Calculated properties

Calculations on a bulk Hf0.5Zr0.5O2 crystal with the polar Pca2_1 structure (ordered alloy, at +2% biaxial strain in its (001) plane) with HSE06 on r2SCAN+rVV10 geometries (remark: not checked against measurements) yield a theoretical band gap of 5.71 eV.
With HSE06 on r2SCAN+rVV10 geometries, we obtain for anatase-phase TiO2 with 1 Ti replaced by Bi and 1 O replaced by F in a cell of 8 formula units (energetically most favorable arrangement found, stress-free monoclinic cell (Cm)) (remark: not checked against measurements; functionals give different space groups) a theoretical band gap of 2.90 eV.
Calculations on polar orthorhombic (Pca21) ZrO2 with N on 3.12% of the anion sites and compensating vacancies on 1.56% of the O sites ((001) film at 0% biaxial strain, Zr32O61N2 cell) with DFT (LDA) (remark: not checked against measurements) yield a theoretical band gap (counting any defect levels) of 3.27 eV.
With hybrid DFT (HSE06), we obtain for Pca2₁ ZrO2 with 12.5% Y on cation sites, compensated by vacancies on 3.12% of O sites (zero external stress, random alloy modelled by one Zr28Y4O62 SQS) (remark: not checked against measurements; a more distorted form of the stress-free polar phase is lower) a theoretical band gap (counting any defect levels) of 5.06 eV.
Calculations on Y,Nb co-doped antipolar orthorhombic Pbca HfO2 with 12.5% Y and 12.5% Nb on the cation sites (zero external stress, random alloy modelled by one Hf24Y4Nb4O64 SQS) with HSE06 on r2SCAN+rVV10 geometries (remark: not checked against measurements) yield a theoretical band gap (counting any defect levels) of 4.43 eV.
With DD-PBE0 on r2SCAN+rVV10 geometries, we obtain for the rock-salt polymorph of MgO ((111)-oriented film under +2% biaxial strain, space group R-3m) (remark: not checked against measurements) a theoretical band gap of 7.57 eV.
Calculations on the 180° domain wall on (11-20) in R3c LiNbO3 (Y wall, +2% biaxial strain perpendicular to the polar axis) with r2SCAN+rVV10 (remark: not checked against measurements) yield a theoretical band gap (of a single domain, on the supercell's k-mesh) of 3.99 eV, a theoretical band gap (with the walls, on the supercell's k-mesh) of 3.51 eV, a valence band edge relative to a single domain's of 0.06 eV and a conduction band edge relative to a single domain's of -0.42 eV.
With DFT (r2SCAN), we obtain for wurtzite AlN with Sc on 20.8% of the cation sites (stress-free, one quasi-random Al38Sc10N48 cell) (remark: the same calculation in HSE06 missed its lab check) a theoretical band gap (counting any defect levels) of 4.18 eV.